With vdW-DF2, we obtain for the (100) surface of TlInF3 (I4/mmm) (8.6 Å film) an electron affinity of 3.43 eV.

With HSE06, we obtain for a V_H⁰ center in a sheet of YHBrI (36-site supercell) (remark: doubtful) an electron affinity of 3.03 eV.

Calculations on InGaZnO₄ (112̄0) (R3m, No. 160) (5.0 Å thick film) with HSE06+D3(BJ) yield an electron affinity of 4.19 eV.

Calculations on an atomically thin sheet of AuHS (Aem2, No. 39) (1 layer thick) with r2SCAN+D3(BJ) yield an electron affinity of 2.78 eV.

With HSE06, we obtain for ordered Sn₀.₂₅Ge₀.₇₅ (110) (Pmm2, No. 25) (H-capped slab of thickness 10.6 Å) an electron affinity of 3.42 eV.

With HSE06, we obtain for Ir₂O₂F₃ (001) (C2/c, No. 15) (5.4 Å thick film) (remark: doubtful) an electron affinity of 6.68 eV.

Calculations on CuNb₂O₆ (100) (P1̄, No. 2) (14.6 Å thick film) with HLE16 (remark: not the ground state) yield an electron affinity of 7.94 eV.

With HSE03, we obtain for Pb₄SnTe₅ (100) (Immm, No. 71) (6.8 Å thick film) an electron affinity of 4.34 eV.

With PBEsol, we obtain for Pb₅S₃SeTe (100) (Imm2, No. 44) (4.3 Å thick film) an electron affinity of 3.36 eV.

Calculations on the (110) surface of BaYAgSe3 (Cmcm) (4.0 Å film) with HSE12s yield an electron affinity of 3.16 eV.

With PBEsol, we obtain for AgCu₂PSe₄ (100) (I4̄2m, No. 121) (5.7 Å thick film) an electron affinity of 3.82 eV.

Calculations on In₄GaAs₂Sb₃ (100) (I4̄m2, No. 119) (6.7 Å thick film) with HSE06 yield an electron affinity of 4.31 eV.

Calculations on CsRbTlSb (010) (Imm2, No. 44) (6.2 Å thick film) with HSE06 yield an electron affinity of 1.00 eV.

With PBEsol, we obtain for HgGa₂Se₂ (010) (C2/m, No. 12) (5.6 Å thick film) an electron affinity of 4.44 eV.

Calculations on a (110)-cut slab of BaPdTe (roughly 11 angstroms thick, using the ordered phase's crystallographic axes) with r²SCAN yield an electron affinity of 2.74 eV.

With HSE06, we obtain for Bi₃AsS₃ (010) (P2₁/m, No. 11) (4.1 Å thick film) an electron affinity of 4.10 eV.

With HSE06, we obtain for the (100) surface of InRhO3 (Pnma) (8.1 Å film) an electron affinity of 4.30 eV.

Calculations on an atomically thin sheet of In₂Te₅(II) (1 layer thick) with rVV10 yield an electron affinity of 4.10 eV.

With r²SCAN, we obtain for the (110) surface of Pb3ZnSTe3 (Amm2) (10.3 Å film) an electron affinity of 3.57 eV.

Calculations on MgTl₂SiTe₄ (100) (I4̄2m, No. 121) (8.3 Å thick film) with HISS yield an electron affinity of 4.57 eV.

Calculations on Ba₂AuP (110) (Fm3̄m, No. 225) (8.3 Å thick film) with PBEsol yield an electron affinity of 2.69 eV.

Calculations on a N_O center in a sheet of TeO₃ (site fraction 1/24) with HLE17 (remark: doubtful) yield an electron affinity of 8.45 eV.

With r2SCAN+rVV10, we obtain for an atomically thin sheet of NiS₂ (P2₁/c, No. 14) (number of layers: 2) an electron affinity of 4.62 eV.

Calculations on Y₂LuScO₆ (112̄0) (P6̄m2, No. 187) (3.6 Å thick film) with HSE06 yield an electron affinity of 1.71 eV.